Simulation summary

| Crystal | Symmetry | System | Theory | Remark | Result |
|---|---|---|---|---|---|
| tetragonal ScY4La4 | I4/mmm, tetragonal | - | vdW-DF | - | average DOS within approximately ±0.2 eV of the Fermi level 1.813 states/eV per atom |
| BiGaO3 | R-3 | N substituting for O, 1 in 24 | vdW-DF2 | doubtful: it relaxed to a cell whose proportions differ from the given one's by over 8% | net spin magnetization integrated over the cell 1 Bohr magnetons; largest on-site spin moment 0.546 Bohr magnetons |
| Pd2SrSi2 | - | (100) thin film, roughly 8 Å in thickness, outermost Pd sites occupied by Zn | HISS+SOC | - | average DOS within approximately ±0.2 eV of the Fermi level 0.261 states/eV per atom |
| monoclinic RuCs4O4(010) surface | C2/m, monoclinic | 9.9 Å thick film | HSE | - | total magnetic moment per atom 0.22 Bohr magnetons per atom |
| MgMnF4 | P21/c | Cl substituting for F (next to 1 Mg and 2 Mn), 1 in 24 | DD-r2SCANH | - | calculated max. energy gap near EF 8.573 eV; calculated energy gap between occupied and unoccupied states 8.573 eV; net spin magnetization integrated over the cell 0.000 Bohr magnetons; largest on-site spin moment 4.535 Bohr magnetons |
| CrB-type yttrium monosilicide | Cmcm, orthorhombic | As-for-Si substitution (As_Si), substituted fraction x = 1/16 | GGA-PBEsol | - | substitution energy -0.44 eV |
| orthorhombic NiCo3SiGe(100) surface | Pmn21, orthorhombic | 3.7 Å thick film | SOGGA | - | total magnetic moment per atom 0.73 Bohr magnetons per atom |
| hexagonal Nb3Ti3GeSi2(10-10) surface | P-62m, hexagonal | 5.9 Å thick film | GGA-PBEsol | - | average DOS within approximately ±0.2 eV of the Fermi level 1.244 states/eV per atom |
| ScAlO3 | P21/m | (010) surface, 8.1 Å film | GGA-PBEsol | - | EA 1.82 eV |
| Hg2ZnTe3 | P3m1 | (11-20) surface, 4.5 Å film | PET-OMAD-S (machine-learned potential) | - | surface energy 0.16 J/m2 |
| orthorhombic Pd3V13 | Amm2, orthorhombic | neutral vacant vanadium site (Va_V) (site 1 of 7), 32-atom supercell, V-rich conditions | PET-MAD-S 1.6 (machine-learned potential) | - | formation enthalpy 2.66 eV |
| rhombohedral SrLi2Na2P2(11-20) surface | R-3m, rhombohedral | 11.1 Å thick film | HSE | - | calculated E_gap 1.54 eV |
| rhombohedral TaLaBa2O6 | R-3, rhombohedral | Y-for-Ba substitution (Y_Ba), substituted fraction x = 1/8 | vdW-DF-cx | - | calculated max. energy gap near EF 3.646 eV; calculated energy gap between occupied and unoccupied states 0.000 eV |
| trigonal Al5GaAs4Sb2 | P3m1, trigonal | Zn-for-Al substitution (Zn_Al) (site 2 of 5), substituted fraction x = 1/20 | SCAN+rVV10 | doubtful: the moment doesn't fit the electron count, so bands are partly filled on this k-mesh | net spin magnetization integrated over the cell 0.552 Bohr magnetons; largest on-site spin moment 0.022 Bohr magnetons |
| RhAs | Pnma | (100) surface, 14.1 Å film | TM | doubtful: it includes the strain energy of another functional's geometry | surface energy 1.90 J/m2 |
| trigonal VZnInF6(11-20) surface | P312, trigonal | 5.3 Å thick film | PET-OMat-S (machine-learned potential) | - | surface energy 0.30 J/m2 |
| cubic Cu3Ti3O | Fd-3m, cubic | - | optPBE-vdW | - | average DOS within approximately ±0.4 eV of the Fermi level 0.926 states/eV per atom |
| trigonal MoHfAs | P31m, trigonal | neutral H at an interstitial site (H_i), 27-atom supercell, referenced to the pure elements | r2SCAN+D3(BJ) | - | formation enthalpy -0.09 eV |
| ZnAs2 | P21/c | Co substituting for Zn (site 1 of 2), 1 in 8 | PBE0 | doubtful: the moment doesn't fit the electron count, so bands are partly filled on this k-mesh | calculated energy gap between occupied and unoccupied states 0.000 eV; net spin magnetization integrated over the cell 2 Bohr magnetons; largest on-site spin moment 2.057 Bohr magnetons |
| Nb2SnPtS8 | - | neutral vacant S site (Va_S) (site 1 of 8) in a sheet, 36-atom supercell, referenced to the pure elements | r²SCAN | - | formation enthalpy 1.69 eV |
| CrFeIr6 | Pmma | - | GGA-PBEsol | not the ground state | average DOS within approximately ±0.4 eV of the Fermi level 0.987 states/eV per atom; spin polarisation near the Fermi level 10.51 %; largest on-site spin moment 2.579 Bohr magnetons |
| hexagonal ZnKP(11-20) surface | P63/mmc, hexagonal | 10.1 Å thick film | GGA-PBEsol | - | surface energy 0.60 J/m2 |
| tetragonal Sn2InSb(110) surface | I-42d, tetragonal | 9.3 Å thick film | r²SCAN | - | surface energy 0.54 J/m2 |
| K4MnCl6 | Im-3m | neutral Cl vacancy, 44-atom cell, from the pure elements | MACE-MPA-0 (machine-learned potential) | - | formation enthalpy 2.83 eV |
| cubic MnUBa2O6 | Fm-3m, cubic | neutral U-on-Mn antisite (U_Mn), 40-atom supercell | ωB97X | doubtful | calculated max. energy gap near EF 6.056 eV |
| tetragonal Cr8Mo(101) surface | I4/mmm, tetragonal | 8.1 Å thick film | DFT-LDA | - | work function 3.89 eV |
| monoclinic GeSi2N4 | P21/m, monoclinic | - | GGA-PBEsol | - | mean separation ⟨d⟩ between germanium and its 4 closest neighbors 1.830 Å |
| rhombohedral Na2KSbCl6 | R3, rhombohedral | Cd-for-Na substitution (Cd_Na) (site 1 of 2), substituted fraction x = 1/8 | HLE17 | - | net spin magnetization integrated over the cell 1.009 Bohr magnetons; largest on-site spin moment 0.149 Bohr magnetons |
| rhombohedral Bi2AuPd3Sb6(0001) surface | R-3, rhombohedral | 3.7 Å thick film | r²SCAN | - | average DOS within approximately ±0.2 eV of the Fermi level 0.348 states/eV per atom |
| monoclinic TaHf3S4Se4 | Cm, monoclinic | neutral Se-on-S antisite (Se_S) (site 2 of 4), 24-atom supercell, referenced to the pure elements | HSE06+D3(BJ) | doubtful: it includes the strain energy of another functional's geometry | formation enthalpy 0.53 eV |
| L12 TiAl3 | Pm-3m | W substituting for Ti, 6.25% W | PBEsol+DMFT | - | largest local d moment surviving at long times in the paramagnet 0.174 Bohr magnetons; largest unscreened (instantaneous) d-shell local moment 1.662 Bohr magnetons |
| orthorhombic ZnCd5S4Se2 | Pmm2, orthorhombic | Al-for-Cd substitution (Al_Cd) (next to 2 S and 2 Se), substituted fraction x = 1/20 | SevenNet-l3i5 (machine-learned potential) | - | substitution energy -0.93 eV |